{"formula": "the (101) surface of monoclinic (P21/c) HfO2", "case": "with water at a chemical potential of -1.5 eV from a free molecule's energy at 0 K, lowest termination found", "xc": "r2SCAN+rVV10", "remark": "not checked against measurements", "water coverage [H2O per nm²]": 4.9}
{"formula": "(010) surface of non-polar orthorhombic (Pbcn) Hf0.5Zr0.5O2", "case": "with water at a chemical potential of -1.0 eV from a free molecule's energy at 0 K, lowest termination found", "xc": "r2SCAN+rVV10", "remark": "not checked against measurements", "water coverage [H2O per nm²]": 7.8}